{"compound": "I", "system": "nanosheet", "method": "PBEsol+D3(BJ)", "remark": "doubtful: it relaxed to a cell whose proportions differ from the given one's by over 8%", "work function [eV]": 5.41}
{"compound": "Ca4NSbBr2", "space_group": "I-4m2", "system": "at 1 GPa", "method": "DFT (PBEsol)", "theoretical band gap [eV]": 1.31}